{"compound": "BiNb2SbZr2", "space_group": "Cmcm", "method": "BEEF-vdW", "remark": "doubtful: it includes the strain energy of another functional's geometry", "energy of mixing ΔE_mix (reference states: ZrNbSb and ZrNbBi, both in space group I4/mmm) [meV atom⁻¹]": 8.355}